Simulation summary

r2SCAN+rVV10 gives orthorhombic BaAg2GeSe4 (I222, orthorhombic) a calculated Eg of 0.39 eV. In experiments on it, the band gap is 1.57 eV (orthorhombic).
HSEsol predicts that orthorhombic K2Li3InTe4 (Pmc21, orthorhombic) has a calculated Eg of 2.36 eV.
HSE gives rhombohedral Sr2BN2Br (R-3m, rhombohedral) a calculated Eg of 3.54 eV.
r2SCAN+U+rVV10 predicts that Tl4MnI6 (Im-3m) has a calculated Eg of 2.35 eV.
HSE predicts that orthorhombic AlP (Pbca, orthorhombic) has a calculated Eg of 2.77 eV. In experiments on AlP (phase not stated), the band gap is 2.45 eV (approximate).
r²SCAN predicts that V5Be2B4 (Immm) has a calculated Eg of 0.00 eV.
HSE predicts that triclinic U3O7(OH)4 (P1, triclinic) has a calculated Eg of 4.19 eV.
r²SCAN predicts that tetragonal SrGdRu4P4 (P4/mmm, tetragonal) has a calculated Eg of 0.00 eV.
GW (G0W0@r2SCAN) predicts that hexagonal NaLaS2 (P63/mmc, hexagonal) has a calculated Eg of 3.64 eV.
r²SCAN gives LiCr5S8 (C2/m) a calculated Eg of 0.79 eV.
HSE gives orthorhombic KBaPtAs (Pnma, orthorhombic) a calculated Eg of 0.00 eV.
r2SCAN+U gives monoclinic LiNiRuO4 (C2, monoclinic) a calculated Eg of 0.71 eV.